DFT results

Within DFT-LDA, a GaB2N3(100) slab [Imm2] (t_film = 8.2 Å) is found to have an ionization energy of 6.1 eV.
Within PBE+D3(BJ), a sheet of WMoSe4 [Pm] (4 layers) (remark: doubtful) is found to have an ionization energy of 4.9 eV.
Within HSE06@PBE, a nanosheet of tin(II) sulfate [Pnma] (1 layer thick) is found to have an ionization energy of 9.0 eV.
The (11-20) surface of Ga2PSb [P3m1] (8.3 Å film) was studied in GGA-PBE, where its ionization energy equals 4.9 eV.
Within rSCAN, a nanosheet of HfTiN2Cl2 [P2_1/m] (2-layer slab) is found to have an ionization energy of 6.7 eV.
Within PBE+D3(BJ), a KSb2(010) slab [C2/m] (t_film = 8.4 Å) is found to have an ionization energy of 3.9 eV.
A film with its surfaces parallel to the (110) planes of boron nitride (thickness t ≈ 8 Å) was studied in HSE, where its ionization energy equals 7.5 eV.
a MgZnSSe(11-20) slab [P3m1] (t_film = 8.1 Å) was studied in RPBE, where its ionization energy equals 6.0 eV.